First-principles data

Crystal	Case	Method	Remark	Result
the gas-phase dissociative ionization e⁻ + TiO → Ti + O⁺ + 2 e⁻	-	ωB97M-V//ωB97X-D3(BJ)	not checked against measurements; a ground state's spin is unsure	thermodynamic energy threshold E<sub>thr</sub> at 0 K 20.29 eV
clean Cu(111)	Zn atom (bonded to 2 Cl, and to 3 Cu of the surface) of intact adsorbed ZnCl2, 1.14 nm⁻² coverage	PBEsol ΔSCF on r2SCAN+rVV10 geometries	its lab check passed, but had no case like this; its calibration, in a metal, may not carry over; at best metastable, as a reacted form is lower	Zn 2p3/2 XPS peak position on a Fermi-referenced binding-energy scale calibrated with one measured line 1021.55 eV